First-principles data

Within DFT (r2SCAN), a Ga atom (bonded to 4 O; 3.63 Å from the defect) at an O vacancy (charge 0; the missing O was bonded to 1 In and 3 Zn; nearest metals Zn at 1.6 Å, In at 1.7 Å, Zn at 1.8 Å, Zn at 2.8 Å and Zn at 3.3 Å) in InGaZnO4 in the amorphous phase (remark: such values missed their lab check; a learned potential made the glass; includes a lasting rearrangement of the glass) is found to have a ⁷¹Ga NMR quadrupolar coupling parameter C_Q of 13.6 MHz and an asymmetry ηQ of the quadrupole coupling tensor of 0.54.